DFT results

the reaction Ti(N(CH3)2)3(Cp)* → Ti(N(CH3)2)3* + (Cp)* on Si-terminated C54-TiSi2(111) precovered with 4.4 I per nm² (1.82 nm² of surface per periodic cell) was studied in rev-vdW-DF2 (remark: this method missed its lab check on clean surfaces' barriers; the layer rearranges into a higher form than its reference, and a lower one may exist; only an estimate, as no saddle converged; it binds differently on the clean surface), where its energy of the transition state less that on the clean surface, both relative to the gas equals 1.00 eV. The Zn_Sn–Sb_Sn center in rutile SnO2 (charge +1, spin 1, about C1 symmetry, nucleus: O with 2 Sn at 2.17 to 2.18 Å and 1 Zn at 2.22 Å, 2.9 Å from the atom with the most spin) was studied in HSE06 hybrid DFT, where its net p spin on the atom (in its PAW sphere) equals 0.731 electrons. Mo on Al's site near the interface of amorphous Al2O3 on monolayer MoS2 (2.3 Å into the amorphous Al2O3 from interface 1, at a site bonded to 4 O) was studied in HSE06+D3(BJ) (remark: one site in one model; includes a wider rearrangement of the stack; not converged with the cell's size; this method missed its lab check; includes rebonding), where its vertical level above valence band of monolayer MoS2 (charge +2 to +1) equals 2.34 eV, its relaxation energy after the vertical transition (charge +2 to +1) equals 1.35 eV, its vertical level above valence band of monolayer MoS2 (charge +1 to +2) equals -0.11 eV, its relaxation energy after the vertical transition (charge +1 to +2) equals 1.11 eV and its mass-weighted displacement ΔQ between the charge states (+2/+1) equals 18.2 amu^½ Å. A Zn dopant on a B site in boron nitride (BN) [F-43m] (charge 0, spin 1/2, about C3v symmetry, nucleus: N with 4 B at 1.55 to 1.57 Å, 5.36 Å from the atom with the most spin, mean of 3 alike) was studied in DD-PBE0 on HSE06 geometries, where its isotropic ¹⁴N hyperfine coupling a equals 1.27 MHz, its axial ¹⁴N hyperfine coupling b (A∥ = a + 2b) equals 0.82 MHz, its quadrupole coupling eQVzz/h of ¹⁴N equals -0.27 MHz and its net spin on the atom (in its Voronoi cell) equals 0.012 electrons. One impact of a neutral 25 eV Xe atom on clean Mo(110) surface (θ_i = 0° from the normal, aim point 0.1 Å off the topmost Mo, impact parameter b = 0.10 Å (top Mo) and 1.47 Å (Mo, 2.1 Å deep), T_slab = 0 K, depth = 0 at the topmost host atom, positive downward) was studied in r2SCAN molecular dynamics (remark: the total energy wasn't well conserved; one trajectory, not a mean), where its kinetic energy of the projectile (at 1.3 fs) equals 25.05 eV, its kinetic energy of the projectile (at 11.6 fs) equals 25.08 eV, its kinetic energy of the projectile (at 22.3 fs) equals 25.08 eV, its kinetic energy of the projectile (at 33 fs) equals 24.58 eV, its kinetic energy of the projectile (at 44.2 fs) equals 18.34 eV and its kinetic energy of the projectile (at 52.2 fs) equals 6.39 eV. Within r2SCAN with HSE06 band edges, the point defect Rh_Al in tetragonal ordered In0.5Al0.5P [P-4m2, No. 115] (remark: less sure for a partly filled d or f shell; a lower state may be missing) is found to have a transition level above valence band (+1/0) of 0.60 eV, a transition level below conduction band (+1/0) of 1.66 eV, a transition level above valence band (0/-1) of 1.19 eV and a transition level below conduction band (0/-1) of 1.07 eV. an extra Co atom in amorphous LaAlO3 (charge 0, mean over cells' lowest sites) was studied in r2SCAN meta-GGA (remark: a learned potential made the glass), where its Bader charge of Co equals 0.22 e and its net spin moment equals 1 μB. The point defect Pd_Al in α-Al2O3 [R-3c, No. 167] (charge -1, spin 1, about C3 symmetry, nucleus: Al with 6 O at 1.79 to 2.01 Å, 3.22 Å from the atom with the most spin, mean of 3 alike) was studied in DD-PBE0 on HSE06 geometries, where its quadrupole coupling eQVzz/h of ²⁷Al equals -5.05 MHz and its net spin on the atom (in its Voronoi cell) equals 0.000 electrons. Within B3LYP-D4/C-PCM, the third transition state in the aqueous cleavage of the Ti-O bond of Ti(OSiH3)2(OH)-OSiH3 (a cluster model of a silicate of Ti) by HF2⁻ (3 further explicit waters, etchant at 1 mol/L, a path on which the metal first binds the new group; at this point: H transfer) is found to have a Ti-O distance (bond to the leaving group) of 2.074 Å and a magnitude of the imaginary frequency of 292 cm-1. Interstitial S in VSi2 [P6222] (under 1 bar of S2, if no compound forms) was studied in PBEsol on rescaled r2SCAN geometries (remark: not checked against measurements), where its log10 of the solubility in S atoms per host atom (100 °C) equals -63.5, its log10 of the solubility in S atoms per host atom (400 °C) equals -37.7 and its log10 of the solubility in S atoms per host atom (800 °C) equals -25.6. Within optB86b-vdW on r2SCAN geometries, zinc diffusing by the vacancy mechanism in orthorhombic RhSi [Pnma, No. 62] (replacing silicon, paired with a silicon vacancy, b the shortest and c the longest axis) (remark: not checked against measurements) is found to have a solute-vacancy binding energy (positive if they attract) of 0.12 eV. Within HSE06 ΔSCF on r2SCAN+rVV10 geometries, a C atom (bonded to 2 F and C, and to O of the surface) of intact adsorbed hexafluorobutadiene on clean (-111) face of ZrO2 in the monoclinic phase (0.75 nm⁻² coverage) (remark: not checked against measurements; at best metastable, as a reacted form is lower) is found to have a core-level C 1s binding-energy shift (relative to C bonded to 2 F and C in gaseous C4F6) of -0.09 eV. Within r2SCAN on HSE06 geometries, the S_O–Na_Zn center in B4 ZnO (charge 0, spin 1/2, about C3v symmetry, nucleus: Zn with 4 O at 1.98 Å, 3.15 Å from the atom with the most spin) (remark: this charge is never the stable one; the isotropic part lacks core polarization) is found to have an isotropic ⁶⁷Zn hyperfine coupling a of -6.48 MHz and an axial ⁶⁷Zn hyperfine coupling b (A∥ = a + 2b) of 0.01 MHz. Within r2SCAN meta-GGA, the H_i–As_C center in diamond (C) (spin-polarized, total moment 1 μB at charge state +1 and 0 μB at charge state 0, not the lowest-energy structure but a metastable one at charge state +1) (remark: the pair isn't bound at some charges) is found to have a mass-weighted displacement ΔQ between the charge states (+1/0) of 0.95 amu^½ Å and a largest displacement of an atom between the charge states (+1/0) of 0.10 Å. Within GGA-PBEsol, Re/Rh(110) (single adatom) (remark: the adatom is metastable, as it's lower once it enters or rearranges the surface) is found to have a distance to the nearest Rh atom (at its lowest site) of 2.42 Å, a height above the clean surface's outermost atom (at its lowest site) of 1.12 Å, a Bader charge (at its lowest site) of 0.37 e and a magnitude of its Hirshfeld spin moment (at its lowest site) of 0.00 μB. a Si vacancy with added H near the interface of pseudomorphic Si0.75Ge0.25 on Si(001) (3.4 Å on the silicon side of interface no. 1) was studied in HISS (remark: one site in one model; shallow levels aren't counted), where its stable charge with the Fermi level at the VBM of Si0.75Ge0.25 equals 0.00 e and its stable charge with the Fermi level at the CBM of Si0.75Ge0.25 equals -2 e.